First-principles data

[G0W0@ωB97X-D3(BJ)//ωB97X-D3(BJ)] gaseous InCl2(NSi2H6), name: dichloro(disilylamido)indium (remark: not checked against measurements): binding energy of occupied level 8 (counted from the highest, with levels of like energy grouped) = 13.6 eV, binding energy of occupied level 9 (counted from the highest, with levels of like energy grouped) = 13.8 eV, binding energy of occupied level 10 (counted from the highest, with levels of like energy grouped) = 13.8 eV, binding energy of occupied level 11 (counted from the highest, with levels of like energy grouped) = 15.3 eV, binding energy of occupied level 12 (counted from the highest, with levels of like energy grouped) = 17.5 eV, binding energy of occupied level 13 (counted from the highest, with levels of like energy grouped) = 18.6 eV
[G0W0@ωB97X-D3(BJ)//ωB97X-D3(BJ)] gaseous In(CH2tBu)Cl2, name: dichloro(neopentyl)indium (remark: not checked against measurements): binding energy of occupied level 8 (counted from the highest, with levels of like energy grouped) = 14.0 eV, binding energy of occupied level 9 (counted from the highest, with levels of like energy grouped) = 14.5 eV, binding energy of occupied level 10 (counted from the highest, with levels of like energy grouped) = 14.7 eV, binding energy of occupied level 11 (counted from the highest, with levels of like energy grouped) = 15.9 eV, binding energy of occupied level 12 (counted from the highest, with levels of like energy grouped) = 18.4 eV, binding energy of occupied level 13 (counted from the highest, with levels of like energy grouped) = 22.1 eV
[G0W0@ωB97X-D3(BJ)//ωB97X-D3(BJ)] gaseous Mg(OH)(OiPr), name: hydroxo(isopropoxo)magnesium (remark: not checked against measurements): binding energy of occupied level 8 (counted from the highest, with levels of like energy grouped) = 16.0 eV, binding energy of occupied level 9 (counted from the highest, with levels of like energy grouped) = 16.1 eV, binding energy of occupied level 10 (counted from the highest, with levels of like energy grouped) = 18.9 eV, binding energy of occupied level 11 (counted from the highest, with levels of like energy grouped) = 22.2 eV, binding energy of occupied level 12 (counted from the highest, with levels of like energy grouped) = 24.0 eV, binding energy of occupied level 13 (counted from the highest, with levels of like energy grouped) = 29.4 eV
[G0W0@ωB97X-D3(BJ)//ωB97X-D3(BJ)] gaseous SnMe3(NCO), name: (isocyanato)trimethyltin (remark: not checked against measurements): binding energy of occupied level 8 (counted from the highest, with levels of like energy grouped) = 17.7 eV, binding energy of occupied level 9 (counted from the highest, with levels of like energy grouped) = 22.4 eV, binding energy of occupied level 10 (counted from the highest, with levels of like energy grouped) = 22.9 eV, binding energy of occupied level 11 (counted from the highest, with levels of like energy grouped) = 27.9 eV, binding energy of occupied level 12 (counted from the highest, with levels of like energy grouped) = 32.8 eV
[G0W0@ωB97X-D3(BJ)//ωB97X-D3(BJ)] gaseous SnCl3(OPh), name: trichloro(phenoxo)tin (remark: not checked against measurements): binding energy of occupied level 8 (counted from the highest, with levels of like energy grouped) = 12.9 eV, binding energy of occupied level 9 (counted from the highest, with levels of like energy grouped) = 13.0 eV, binding energy of occupied level 10 (counted from the highest, with levels of like energy grouped) = 13.9 eV, binding energy of occupied level 11 (counted from the highest, with levels of like energy grouped) = 14.2 eV, binding energy of occupied level 12 (counted from the highest, with levels of like energy grouped) = 14.8 eV, binding energy of occupied level 13 (counted from the highest, with levels of like energy grouped) = 15.9 eV